Simulation summary

| Compound | Symmetry | System | Theory | Remark | Result |
|---|---|---|---|---|---|
| FeCu12In3 | P4/mmm | - | PBEsol+DMFT | - | max. long-lived d moment (PM state) 2.399 Bohr magnetons; max. d-shell μ_inst 2.619 Bohr magnetons |
| Rb2NaBi | P63/mmc | - | PET-MAD-S 1.6 (machine-learned potential) | - | ΔEf -0.52 eV/atom |
| TlNiScF6 | P312 | - | r²SCAN | doubtful | directionally averaged hole effective mass (harmonic mean) 7.794 m₀ |
| Mg2ZnSnO4 | C2/m | - | r²SCAN | doubtful: the result may have an error that comes from the set-up or the analysis | 589 nm reflectivity 12.79 % |
| CoCu | R-3m | - | PET-OMat-S (machine-learned potential) | - | shear modulus (VRH average) 70.31 GPa; modulus of elasticity (Hill average) 185.2 GPa; energy relative to the Amm2 phase 30.18 meV per atom; VRH Poisson's ratio 0.317; polycrystalline longitudinal elastic wave velocity vl 5.405 km/s; transverse acoustic velocity vT in polycrystalline form 2.796 km/s |
| 1T-MnTe2 | P-3m1 | - | r2SCAN+rVV10 | - | density of electronic states g(E) within roughly 0.2 eV on either side of the Fermi level 0.401 states/eV per atom; avg. Fermi velocity vF 6.241 10⁵ m/s; spin polarization near EF 65.45 %; shear modulus (VRH average) 13.75 GPa; modulus of elasticity (Hill average) 36.58 GPa; elastic stiffness constant C11 74.38 GPa |
| C6H18Cr2N12 | R-3 | at 1 GPa | rVV10 | - | magnetic moment per atom 0.16 μ_B/atom |
| BaAu2AlSn | P4/nmm | at 0.5 GPa | TM | - | cell volume per atom 23.6 Å³/atom |
| TiMnInC | P63mc | - | GGA-PBEsol | - | elastic stiffness constant C13 88.92 GPa; elastic stiffness constant C33 251.3 GPa; elastic stiffness constant C44 91.68 GPa; maximum local spin moment 1.159 Bohr magnetons; VRH Poisson's ratio 0.245; polycrystalline longitudinal elastic wave velocity vl 6.165 km/s |
| NiAu2 | Cmmm | Amm2 order | MACE-MPA-0 (machine-learned potential) | - | cell volume per atom 15.8 Å³/atom |
| Zr8Rh2FeNi | P4212 | -0.75% biaxial strain in the (001) plane | r²SCAN | - | strain perpendicular to the (001) plane 0.754 % |
| MnPd8 | I4/mmm | -0.5% biaxial strain in the (110) plane | HSE12 | - | magnetic moment per atom 0.81 μ_B/atom |